When In2Ni (space group Fm-3m) is calculated with MS2, the DOS near EF (about ±0.2 eV) is 0.438 states/eV per atom and the mean magnitude of the group velocity on the Fermi surface is 9.811 10⁵ m/s.

When TiWCN (space group I41md) is calculated with vdW-DF2, the DOS near EF (about ±0.2 eV) is 0.585 states/eV per atom.

When AuPdSnZr (space group F-43m) is calculated with WC, the DOS near EF (about ±0.2 eV) is 0.413 states/eV per atom and the mean magnitude of the group velocity on the Fermi surface is 6.095 10⁵ m/s.

We ran HSE on AuCuGe2La (space group I-4m2) and found that its DOS near EF (about ±0.2 eV) is 0.200 states/eV per atom.

We ran LDA on HfOY3 (space group Pm-3m) and found that its DOS near EF (about ±0.2 eV) is 1.081 states/eV per atom.

We ran LDA on CaGeZn (space group P4/nmm) and found that its DOS near EF (about ±0.2 eV) is 0.175 states/eV per atom.

When Pd3Se2 (space group R32) (at 5 GPa) is calculated with PBEsol+SOC, the DOS near EF (about ±0.2 eV) is 0.351 states/eV per atom.

When C5Si3TiW (space group P3m1) (uniaxial strain ∥ [11-20]: -1.6%) is calculated with HISS (remark: doubtful: the cells may differ in a second way, such as a distortion that only some of them made, so their differences needn't come from the stated change), the DOS near EF (about ±0.2 eV) is 0.135 states/eV per atom, the E_strained − E_unstrained is -0.336 meV per atom and the uniaxial normal stress (compression negative) is -4.474 GPa.

When CoCu7 (space group Fm-3m) is calculated with HISS (remark: not the ground state), the DOS near EF (about ±0.2 eV) is 0.227 states/eV per atom, the spin polarisation of the electronic states near the Fermi level is 2.01 % and the maximum site-projected spin moment is 2.014 μB.

When AgCdY2 (space group P4/mmm) ((001) plane strained biaxially by -1.2%) is calculated with rSCAN, the DOS near EF (about ±0.2 eV) is 0.745 states/eV per atom and the mean magnitude of the group velocity on the Fermi surface is 3.789 10⁵ m/s.

We ran PBEsol+SOC on Co5Mo (space group Cmmm) and found that its DOS near EF (about ±0.2 eV) is 1.316 states/eV per atom, its maximum site-projected spin moment is 1.093 μB and its maximum absolute m_orb over all atomic sites is 0.045 μB.

When As4BiGa2In3 (space group R3m) is calculated with GGA-PBEsol, the DOS near EF (about ±0.2 eV) is 0.115 states/eV per atom, the G_VRH is 21.59 GPa, the VRH-averaged elastic modulus E is 56.99 GPa, the C11 is 84.71 GPa, the C12 is 37.06 GPa and the C13 is 33.67 GPa.

When HfSn2 (space group Cmcm) ((001) plane strained biaxially by -0.75%) is calculated with r2SCAN+rVV10, the DOS near EF (about ±0.2 eV) is 0.326 states/eV per atom.

When AgZr3 (space group P-6m2) is calculated with WC, the DOS near EF (about ±0.2 eV) is 1.050 states/eV per atom and the mean magnitude of the group velocity on the Fermi surface is 3.320 10⁵ m/s.

We ran r²SCAN on W3Zn (space group Pm-3n) and found that its DOS near EF (about ±0.2 eV) is 0.367 states/eV per atom.

When Mg5Pd (space group P4/mmm) is calculated with GGA-PBEsol, the DOS near EF (about ±0.2 eV) is 0.359 states/eV per atom, the direction-averaged Drude plasma frequency is 6.942 eV, the Drude ħω_p (ab-plane component) is 6.900 eV, the c-axis unscreened plasma energy is 7.025 eV, the orientationally averaged ρλ figure of merit is 10.54 10⁻¹⁶ Ω m² and the in-plane ρ0 × λ (⊥ c) is 10.43 10⁻¹⁶ Ω m².